Simulation summary

According to transition-state theory on HSE06-D3(BJ)//r2SCAN+rVV10, the reaction [C6H6N]* + MoO2Cl2 → Cl* + [C6H6N]MoO2Cl at a full inhibitor layer of aniline (bound by aniline + OH* → C6H6N* + H2O; 3.4 per nm²), less one molecule per cell, on amorphous SiO2 with 4.1 OH per nm² (1.45 nm² cell, gas at 10 Pa) (remark: not checked against measurements; one patch of a glass that a learned potential made; the slab has a lower form; with estimated vibrations) has a log10 of the first-order rate constant for reaction of the adsorbed species, in s⁻¹, at 400 °C of 0.9.
According to transition-state theory on rev-vdW-DF2//r2SCAN+rVV10, the reaction F* + aniline → NHPh* + HF on amorphous Si3N4 bearing 4.3 fluorine atoms and 4.3 NH groups per square nanometer (1.16 nm² supercell, gas pressure 10 Pa) (remark: this method missed its lab check on sticking probabilities; its edge-sharing tetrahedra may be unusually reactive; one patch of a glass that a learned potential made; the slab has a lower form; with estimated vibrations) has a log10 of the first-order rate constant for reaction of the adsorbed species, in s⁻¹, at 250 °C of -1.2.